* olivine Mn₂GeS₄: r2SCAN elastic constant C11 92.0 GPa, elastic constant C12 39.1 GPa, elastic constant C13 35.6 GPa, elastic constant C22 92.0 GPa, elastic constant C23 35.5 GPa, elastic constant C33 142 GPa
* MoNb₈Ti₂ (C2/m): r2SCAN imaginary dielectric function ε2 (interband only) at 3 eV 18, imaginary dielectric function ε2 (interband only) at 5 eV 16
* Y3Pt9GaB2 (P-3m1): r2SCAN DOS at the Fermi level 0.14 per eV per atom
* Sc₂AcCs₃Te₆ (C2/m): r²SCAN+rVV10 Cs 5p orbital occupancy per atom 6.0, occupied Cs 5p band center relative to the valence band maximum -8.80 eV, Sc 3d orbital occupancy per atom 1.6, occupied Sc 3d band center relative to the valence band maximum -1.66 eV, Ac 6d orbital occupancy per atom 1.9, Ac 5f orbital occupancy per atom 0.5
* CuCoTi (Cmcm): r2SCAN heat of formation -0.1 eV/atom
* MgTiCoIr (F-43m): r2SCAN DOS at the Fermi level 0.32 per eV per atom
* C₅H₁₀N₃O₄P (P1̄): r²SCAN+rVV10 mean Bader basin volume V_Bader of C 8.5 Å³, mean Bader basin volume V_Bader of H 4.0 Å³, mean Bader basin volume V_Bader of P 2.9 Å³, mean Bader basin volume V_Bader of O 17.4 Å³, mean Bader basin volume V_Bader of N 15.1 Å³
* Ga₂Zn₂Sr (I4/mmm): r2SCAN bulk elastic modulus 58 GPa
* YSiF₇ (P2₁): r2SCAN elastic constant C46 3.8 GPa
* CaAgSb2 (P4/nmm): r²SCAN+rVV10 volume 25 Å³ per atom
* La₄Sb₃S (P2/c): r²SCAN+rVV10 heat of formation -1.7 eV/atom
* La₅CO₄ (Immm): r2SCAN R(450 nm) 17 %, R(550 nm) 28 %, R(633 nm) 46 %, R(650 nm) 49 %